Al2GaBAs4 in P-42m was studied in GFN1-xTB (tight binding), where its polycrystalline longitudinal elastic wave velocity v<sub>l</sub> equals 5.240 km s⁻¹, its aggregate shear-wave velocity V<sub>S</sub> equals 2.776 km s⁻¹ and its Θ<sub>D</sub> (elastic) equals 341.3 K.

A substitutional Rb impurity at the K site (8-fold site) in NbK<sub>3</sub>O<sub>8</sub> in I-42m (1 in 12) was studied in SCAN, where its calculated largest E<sub>g</sub> near the Fermi energy equals 3.324 eV and its calculated occupied-unoccupied gap equals 3.324 eV.

A neutral Al vacancy defect (site 1 of 2) in Al<sub>2</sub>B<sub>3</sub>N<sub>5</sub> in R3m (40-atom cell) was studied in rSCAN (remark: doubtful: the moment doesn't fit the electron count, so bands are partly filled on this k-mesh), where its total magnetization of the cell equals 1.989 μB and its largest on-site spin moment equals 0.547 μB.

Within DFT-PBE, a neutral Sc vacancy defect in AlScCS in Pmm2 (32-atom cell) (remark: doubtful: the result may have an error that comes from the set-up or the analysis) is found to have a mean outward relaxation of the nearest neighbours around the defect of 0.419 Å.

Within PBE+D3, the (010) surface of Zn<sub>3</sub>Mg<sub>2</sub>Te<sub>5</sub> in R3m (8.7 Å film) is found to have a surface formation energy of 0.41 J/m².

The (11-20) surface of Zn<sub>2</sub>SSe in R3m (5.8 Å film) was studied in DFT-PBEsol, where its mean nearest-neighbour distance equals 2.303 Å, its slab thickness d between the centres of the outermost atoms equals 4.323 Å and its closest atom–atom distance equals 2.248 Å.

Zr<sub>4</sub>CaBa<sub>3</sub>O<sub>12</sub> in P-42m was studied in DFT-PBEsol, where its enthalpy of formation equals -3.36 eV/atom.

Within DFT-PBEsol, a (110) film of CoSi2 (about 8 Å thick) is found to have a work function φ of 5.04 eV.